First-principles data

Calculations on layer-doped t-ZrO2 (P42/nmc, Al cation fraction 12.5%, adjacent cation planes parallel to the polar phase's ac plane filled in succession, charge compensated by vacancies on 3.12% of the O sublattice) (Zr28Al4O62 supercell, cell shape and volume relaxed to zero stress) with HSE06 (remark: the same calculation in r2SCAN+rVV10 missed its lab check) yield an average clamped static dielectric constant of 37.0, a lowest principal static dielectric constant at constant strain of 22.9, an intermediate principal clamped static permittivity ε^S of 39.1 and a largest principal low-frequency dielectric constant, clamped (fixed strain) of 49.2.